Calculated properties

* CH3CCHC* → CH2CCHC* + H* on Ru(10-15): RPBE//rev-vdW-DF2 (remark: not checked against measurements) reaction energy (each species adsorbed separately) 0.05 eV
* SiF2* → SiF* + F* on Mo(321): optB88-vdW//rev-vdW-DF2 (remark: not checked against measurements) reaction energy (each species adsorbed separately) -0.84 eV